Computed values

Compound & Space group & System & Method & Remark & Substitution energy [eV] \\
\hline
tetragonal Rh2PdSb & I4/mmm, no. 139 & Pt_Rh, 1/16 substitution & hybrid DFT (HSE06) & - & 0.0 \\
monoclinic LaGa3 & C2/m, no. 12 & Al_Ga (site 3 of 3), 1/24 substitution & SevenNet-l3i5 (machine-learned potential) & - & 0.1 \\
A15 Ti3Pd & - & Cd_Pd, 1/8 substitution & PET-MAD-S 1.6 (machine-learned potential) & - & 1.5 \\
chalcopyrite CuGaS2 & I-42d & Sn substituting for Ga, 1 in 8 & mBEEF & doubtful: it includes the strain energy of another functional's geometry & 2.1 \\
SnSi5 & P1 & Ge substituting for Si (site 8 of 10), 1 in 30 & hybrid DFT (HSE06) & doubtful: it includes the strain energy of another functional's geometry & 0.0 \\
monoclinic CuAl7 & Cm, no. 8 & Pb_Al (next to 8 Al and 4 Cu), 1/42 substitution & DFT (PBEsol) & - & 1.4 \\
trigonal YPt6B2 & P-31m, no. 162 & C_B, 1/6 substitution & DFT (PBEsol) & - & 2.3 \\
monoclinic LiSrBO3 & P2_1/c, no. 14 & Si_B, 1/4 substitution & DFT (r2SCAN) & - & 1.8 \\
Ga2NP & R3m & Si substituting for Ga (next to 4 N), 1 in 16 & hybrid DFT (HSE06) & doubtful: it includes the strain energy of another functional's geometry & 0.2 \\
tetragonal SnSiGe2 & P-4m2, no. 115 & Pb_Si (site 1 of 2), 1/8 substitution & DFT (LDA) & - & 0.4 \\
orthorhombic LaPd2SbP & Cmme, no. 67 & Ag_Pd (5-fold site), 1/12 substitution & MS1 & doubtful: it includes the strain energy of another functional's geometry & 1.5 \\
SrP3 & C2/m & Sn substituting for P (site 2 of 4), 1 in 24 & BEEF-vdW & doubtful & 0.8 \\
triclinic Mg13Ag2 & P-1, no. 2 & Cd_Ag, 1/6 substitution & OFR2 & doubtful: it includes the strain energy of another functional's geometry & 0.3 \\
monoclinic In2Ga3P4Sb & Cm, no. 8 & Se_P (site 4 of 4), 1/12 substitution & PET-OMat-S (machine-learned potential) & - & -0.1 \\
orthorhombic CaMg2MnSe4 & Fmmm, no. 69 & P_Se (next to 1 Ca, 4 Mg and 1 Mn), 1/16 substitution & hybrid DFT (HSE06) & doubtful: it includes the strain energy of another functional's geometry & 2.5 \\
trigonal germanium (Ge) & P-3m1, no. 164 & Be_Ge, 1/36 substitution & DFT (r2SCAN) & doubtful & 0.9 \\
Ca2MgCu4 & I4/mcm & Sc substituting for Mg, 1 in 4 & DFT (PBEsol) & - & -0.1 \\
ilmenite-type zinc metagermanate & R-3, no. 148 & Bi_Zn, 1/8 substitution & DFT (r2SCAN) & - & 4.5 \\
4Hc-TaSe2 & P63mc & Na substituting for Ta (site 1 of 2), 1 in 12 & DFT (r2SCAN) & doubtful: it includes the strain energy of another functional's geometry & 1.9 \\
In3Ga2N5 & Cm & Si substituting for N (site 2 of 5), 1 in 15 & DFT (PBEsol) & - & 3.5 \\
tetragonal KCu4S3 & P4/mmm, no. 123 & Ba_K, 1/4 substitution & GAM & doubtful: it includes the strain energy of another functional's geometry & -1.4 \\
rock-salt ScSe & Fm$\bar{3}$m & sodium incorporated on the scandium sublattice, 1 in 16 & DFT (r2SCAN) & - & -0.2 \\
tetragonal Sc5FeZn4 & P4/mmm, no. 123 & Al_Zn (next to 8 Sc and 6 Zn), 1/16 substitution & DFT (LDA) & doubtful: it includes the strain energy of another functional's geometry & -0.3 \\
tetragonal Ba3Mg4La & P4/mmm, no. 123 & Ca_La, 1/4 substitution & r2SCAN+D3(BJ)-ATM & - & 0.1 \\
enargite-type Cu3SbS4 & - & Be_Cu (site 2 of 2), 1/12 substitution & DFT (PBEsol) & - & -1.0 \\
cubic Y2IrRh & Fm-3m, no. 225 & Pt_Ir, 1/8 substitution & optB88-vdW & doubtful: it includes the strain energy of another functional's geometry & -0.7 \\
orthorhombic Ba5Pd2Sn & Fmmm, no. 69 & K_Ba (site 3 of 3), 1/20 substitution & DFT (r2SCAN) & doubtful & 0.4 \\
monoclinic Tl2Hg3Se4 & C2/c, no. 15 & Mg_Tl, 1/8 substitution & r2SCAN+D3(BJ)+SOC & doubtful: it includes the strain energy of another functional's geometry & -0.4 \\
monoclinic Y2Sc3In3N8 & C2/m, no. 12 & P_N (site 3 of 5), 1/16 substitution & MACE-MPA-0 (machine-learned potential) & - & 1.9 \\
tetragonal MgSc2Ru4Al & P4/mmm, no. 123 & Sn_Al, 1/4 substitution & PET-OMAD-S (machine-learned potential) & - & 0.3 \\
hexagonal Rb4KNaSb2 & P-6m2, no. 187 & As_Sb (next to 3 K and 8 Rb), 1/8 substitution & hybrid DFT (HSE06) & - & 0.4 \\
trigonal ZrWC2 & P3, no. 143 & vanadium replacing Zr (6-fold site), 1/9 substitution & r2SCAN+SOC & - & 0.6 \\